First-principles data

Compound & Symmetry & Case & Theory & Remark & Result \\
\hline
Ni2GeO4 & Fd-3m & Li substituting for Ni, 1 in 8 & r²SCAN & - & net spin moment of the cell 13 μB; largest spin moment on one atom 1.646 μB \\
K2NaAg3C6N6 & P-31m & neutral Ag interstitial, 54-atom cell, from the pure elements & AM05 & doubtful: it includes the strain energy of another functional's geometry & defect formation energy 1.8 eV \\
tetragonal SnGeSi$_6$ & P$\bar{4}$2m & - & GGA-PBEsol & doubtful: the gap is so narrow that the bands may be crossed or inverted & calculated band gap 0.0 eV \\
rhombohedral NaBa$_3$SbO$_6$ & R$\bar{3}$c & neutral sodium vacancy (V$_{Na}$), 44-atom cell, from the pure elements & GGA-PBEsol & - & defect formation energy 3.7 eV \\
(100)-oriented orthorhombic AlBP$_2$ surface & Pmn2$_1$ & 15.5 Å film & HSE & - & calculated band gap 1.9 eV \\
(100)-oriented orthorhombic Ti-Fe-Ni compound Ti$_4$FeNi surface & Cmmm & 8.4 Å film & r²SCAN & - & mean distance to the nearest neighbour 2.452 Å; distance between the film's outermost nuclei 6.363 Å; shortest distance between two atoms 2.401 Å \\
rhombohedral cesium chromium telluride (CsCrTe$_2$) & R$\bar{3}$m & (11$\bar{2}$0) slab, 6.2 Å film & HSEsol & - & net moment 0.8 μB/atom \\
tetragonal tantalum iridium ruthenium silicide (Ta$_2$IrRu$_5$Si$_4$) & I4/mmm & - & MACE-MPA-0 (machine-learned potential) & - & volume 14 Å³/atom \\
MgLaPd2 & R-3m & neutral La vacancy, 64-atom cell, from the pure elements & r²SCAN & doubtful & defect formation energy 3.9 eV \\
monoclinic potassium vanadium bromide (K$_2$VBr$_6$) & C2/m & (001) slab, 5.9 Å film & HSE & - & largest spin moment on one atom 1.068 μB \\
Hf6NbC7 & R-3m & neutral N interstitial, 42-atom cell, from the pure elements & TM & doubtful: it includes the strain energy of another functional's geometry & defect formation energy 2.7 eV \\
tetragonal Ba-Rh-Al compound BaRhAl$_6$ & P4/mmm & thallium at the aluminum position (Tl$_{Al}$) (next to 5 Al), 1 in 24 & SCAN+rVV10 & - & density of states within about 0.4 eV of the Fermi level 0.357 states/eV per atom \\
tetragonal potassium sodium cadmium fluoride (K$_2$NaCdF$_6$) & I4/m & (100) slab, 6.0 Å film & HSE & - & calculated band gap 0.0 eV \\
tetragonal yttrium bismuth telluride (Y$_4$BiTe$_3$) & I4/mmm & (100) slab, 6.1 Å film & GGA-PBEsol & - & work function 3.5 eV \\
Fr2Se3 & Cmc21 & - & r²SCAN & - & calculated band gap 1.1 eV \\
monoclinic Hf$_2$Zr$_2$S$_5$Te$_3$ & Pm & 2D sheet, 1 layer & r²SCAN+D3(BJ) & - & electron affinity 5.1 eV \\